Calculated properties

Be2Si2AsP3 (No. 5) by PBEsol -> electron effective mass 0.32 mₑ
Ge5Si (P21/m), (010) surface, 4.0 Å film, hydrogen-capped by LDA -> CBM depth below vacuum 3.18 eV
IrBa (No. 194), (11-20) face, 7.9 Å thin film by r2SCAN -> γ_surf 0.88 J/m2
Cu2BaSe2 (No. 62), (0 0 1) face, 21.3 Å thin film by HSE06 -> ionisation energy 3.43 eV
Pt5Ag4 (I4/mmm) by r2SCAN -> cell length a 8.563 Å, lattice constant c 3.920 Å, density 16.26 g/cc, mean nearest-neighbor separation 2.807 Å, shortest interatomic contact 2.806 Å
Ru3Ir2Cu2Al3 (P-1) by r2SCAN -> cell length a 2.966 Å, cell parameter along the b axis 6.630 Å, lattice constant c 6.643 Å
BaH2O7Cl2 (No. 15), P incorporated on the O sublattice (site 4 of 4), substitution level 1/14 by rev-vdW-DF2 (remark: doubtful) -> theoretical maximum bandgap in the neighbourhood of the Fermi energy 1.940 eV
Pt7MnSi2 (No. 139), (1 0 0) face, 5.9 Å thin film by r2SCAN (remark: not the ground state) -> mean nearest-neighbor separation 2.474 Å, separation of the film's two opposite outermost atomic planes 4.021 Å, shortest interatomic contact 2.373 Å
NiAlS2 (I-42d), (110) surface, 5.5 Å film by r2SCAN -> net spin moment 0.25 Bohr magnetons per atom
HgCd3S4 (No. 31), (1 1 0) face, 10.8 Å thin film by HSE06 -> CBM depth below vacuum 4.15 eV
AlCoTaLi (No. 216), (1 1 0) face, 16.6 Å thin film by PET-OMat-S (machine-learned potential) -> γ_surf 1.95 J/m2
SiGe3C4 (No. 8), Sb incorporated on the Si sublattice, dopant: Sb, 16.7% by r2SCAN -> cell length a 11.89 Å, cell parameter along the b axis 3.226 Å, lattice constant c 5.543 Å, average of the 4 shortest interatomic distances from the doping site 2.131 Å, relative change in mean atomic volume 2.186 %
WV3Zr2 (No. 166), Nb incorporated on the Zr sublattice, dopant: Nb, 25% by rev-vdW-DF2 -> density of states N(E) averaged over approximately E_F ± 0.4 eV 1.318 states/eV per atom
Ni3Rh (No. 59), (0 0 1) face, 8.8 Å thin film by PET-OMat-S (machine-learned potential) -> γ_surf 2.09 J/m2
Ag7Rh (No. 225), neutral Ag monovacancy (next to 12 Ag), Ag-rich environment, 32 atoms per supercell by LDA (remark: doubtful: it includes the strain energy of another functional's geometry) -> formation energy E_f 1.45 eV
HfSiC2 (No. 115), neutral Hf monovacancy, 32-atom host supercell by PBEsol -> theoretical maximum bandgap in the neighbourhood of the Fermi energy 0.752 eV, theoretical ε(lowest unoccupied) − ε(highest occupied) 0.752 eV